DFT results

| formula | functional | remark | result |
|---|---|---|---|
| Im-3m Na(100) on Fm-3m NdSb(100) | r²SCAN+rVV10 | - | work of separation per unit area 0.617 J m-2; shortest distance across the interface 3.07 Å; contact potential difference Φ(Na) − Φ(NdSb) -1.27 eV |
| rhombohedral LaAlO3(11-20) grown on Sr3BiN(110) | r²SCAN+rVV10 | - | work of separation per unit area 0.786 J m-2; shortest distance across the interface 2.46 Å; interfacial dipole 0.808 eV |
| Fm-3m NaF(100) on P63/mmc WS2(0001) | r²SCAN+rVV10 | - | work of separation per unit area 0.249 J m-2; shortest distance across the interface 3.01 Å; interfacial dipole -0.399 eV |
| LiF(100) grown on Bi12GeO20(100), fit 2 | r²SCAN+rVV10 | - | work of separation per unit area 0.412 J m-2; shortest distance across the interface 1.92 Å; interfacial dipole -0.168 eV |
| MgO(100) grown on FeGa3(001) | r²SCAN+rVV10 | - | work of separation per unit area 0.861 J m-2; shortest distance across the interface 2.09 Å; interfacial dipole -1.51 eV |
| PdCoO2(0001) grown on MoN(11-20) | r²SCAN+rVV10 | - | work of separation per unit area 4.51 J m-2; shortest distance across the interface 2.03 Å; contact potential difference Φ(PdCoO2) − Φ(MoN) 0.328 eV |
| NaBr(100) grown on Ca2AsI(10-14) | r²SCAN+rVV10 | - | work of separation per unit area 0.239 J m-2; shortest distance across the interface 3.11 Å; interfacial dipole -0.401 eV |
| Li2S(110) grown on Ge(110), fit 2 | r²SCAN+rVV10 | - | work of separation per unit area 1.07 J m-2; shortest distance across the interface 2.49 Å; interfacial dipole -1.78 eV |
| Cu(111) grown on Os(0001) | r²SCAN+rVV10 | - | work of separation per unit area 4.21 J m-2; shortest distance across the interface 2.50 Å; contact potential difference Φ(Cu) − Φ(Os) -0.348 eV |
| TaSi2(10-10) grown on CaS(100), fit 2 | r²SCAN+rVV10 | this method failed a lab check: work of separation | work of separation per unit area 1.33 J m-2 |
| BeO(10-10) grown on CuCrO2(1-102), fit 4 | r²SCAN+rVV10 | - | work of separation per unit area 0.802 J m-2; shortest distance across the interface 1.68 Å; interfacial dipole 0.0594 eV |
| P4/mmm FePt(001) on Fm-3m MgO(100) | r²SCAN+rVV10 | this method failed a lab check: work of separation | work of separation per unit area 0.943 J m-2 |
| SrNb2O6(101) grown on BaZnO2(10-10) | r²SCAN+rVV10 | - | work of separation per unit area 1.56 J m-2; shortest distance across the interface 1.91 Å; interfacial dipole 2.12 eV |
| Ba3MgNb2O9(0001) grown on BiO2(100) | r²SCAN+rVV10 | - | work of separation per unit area 1.49 J m-2; shortest distance across the interface 1.93 Å; interfacial dipole -1.26 eV |
| CsF(100) grown on orthorhombic BaTiO3(100) | r²SCAN+rVV10 | - | work of separation per unit area 1.65 J m-2; shortest distance across the interface 2.05 Å; interfacial dipole -3.00 eV |
| Ti3AlN(100) grown on MgO(100), fit 2 | r²SCAN+rVV10 | this method failed a lab check: work of separation | work of separation per unit area 0.711 J m-2 |
| Xe(100) grown on CaNb2O4(100) | r²SCAN+rVV10 | - | work of separation per unit area 0.218 J m-2; shortest distance across the interface 3.11 Å; interfacial dipole -1.13 eV |
| LiBr(110) grown on Ga2Se3(010) | r²SCAN+rVV10 | - | work of separation per unit area 0.670 J m-2; shortest distance across the interface 2.46 Å; interfacial dipole -0.0255 eV |
| I-42d ZnCN2(110) on Pca21 CoAsS(120) | r²SCAN+rVV10 | - | work of separation per unit area 0.578 J m-2; shortest distance across the interface 2.02 Å; interfacial dipole 0.822 eV |
| SrRuO3(100) grown on K2Te(110) | r²SCAN+rVV10 | this method failed a lab check: work of separation | work of separation per unit area 0.952 J m-2 |
| P-42m AgIn5Se8(001) on Fd-3m Ge(100) | r²SCAN+rVV10 | - | work of separation per unit area 0.503 J m-2; shortest distance across the interface 2.60 Å; interfacial dipole 0.180 eV |
| Fm-3m Al(100) on Fm-3m CaS(100) | r²SCAN+rVV10 | this method failed a lab check: work of separation | work of separation per unit area 0.580 J m-2 |
| ZnWO4(010) grown on ScNbO4(010) | r²SCAN+rVV10 | - | work of separation per unit area 1.79 J m-2; shortest distance across the interface 2.11 Å; interfacial dipole 0.157 eV |
| MoC(10-10) grown on Nb3Au(110) | r²SCAN+rVV10 | - | work of separation per unit area 5.53 J m-2; shortest distance across the interface 2.03 Å; contact potential difference Φ(MoC) − Φ(Nb3Au) 1.13 eV |